We ran LAK on r2SCAN geometries on an In atom (neighbours O at 2.09, 2.11, 2.18 and 2.53 Å; nearest metal Zn at 3.16 Å; 2.14 Å from the defect) with the most spin in its sphere at an O vacancy (charge +1; the missing O was bonded to 3 In and 1 Zn; nearest metals In at 2.1 Å, In at 2.5 Å, Zn at 2.6 Å, In at 2.9 Å and Zn at 3.4 Å) in amorphous InZnO_x (In/Zn = 1/1) (remark: a learned potential made the glass; it may ionize in a larger cell; this form is never the stable one in HSE06) and found that its integrated s spin density within the atom's PAW sphere is 0.140 electrons, its p-projected spin density integrated over the atomic PAW sphere is 0.079 electrons and its d-orbital spin population in the atom's PAW sphere is -0.004 electrons.